Calculated properties

amorphous InGaZnO4 (cooled at 270 K/ps), H atom (of a hydroxyl; nearest O at 0.983 and 1.98 Å; its O has In at 2.19 Å (which has 6 O), In at 2.19 Å (6 O), In at 2.42 Å (3 O)) at interstitial H (charge -1; as a hydroxyl; nearest metals In at 2.6 Å, In at 2.7 Å, Ga at 2.8 Å, In at 2.8 Å and In at 3.0 Å) | HSE06 on r2SCAN geometries (remark: such values missed their lab check, which had only other elements; a learned potential made the glass; metals trap two of the electrons, and in HSE06 such forms are almost never as stable as charge +1; includes a lasting rearrangement of the glass) | NQCC C_Q for ²H: 0.245 MHz | η (EFG): 0.04